Calculated properties

r2SCAN gives orthorhombic Cs3NaSi4 in #63 a conduction-band density-of-states effective mass of 0.46 m0, an electron effective density of states (Nc) at room temperature of 7.7e+18 cm⁻³, an energy separation to the next conduction band of 0.55 eV, a hole eff. mass of 2.9 m0, a hole density-of-states effective mass of 7.4 m0 and an effective density of states for holes at room temperature of 5e+20 cm⁻³.
r2SCAN predicts that orthorhombic Fr3AuSn4 in #59 has a distance to the convex hull of 0.0 meV per atom, a theoretical density of 6.09 g/cm^3 and a spin-orbit-corrected formation energy per atom of -0.379 eV atom⁻¹.